Simulation summary

Task: estimate the optB88-vdW result for Sn3GeSi2N8 (Pm) (-0.75% uniaxial strain along [010]).
Answer: calculated Eg^dir 1.119 eV

Task: estimate the GW (G₀W₀@PBE) result for MgCdSnGeO6 (No. 146).
Answer: calculated Eg^dir 3.245 eV

Task: estimate the HSE06+D3(BJ) result for HgCdC2O6 (No. 148) ((0001) plane strained biaxially by +4.5%).
Answer: calculated Eg^dir 3.586 eV

Q: What does GW (G₀W₀@PBEsol) give for Al2AsSb (P-4m2) (-3% uniaxial strain along [100], other dimensions held)?
A: The calculated Eg^dir is 1.077 eV.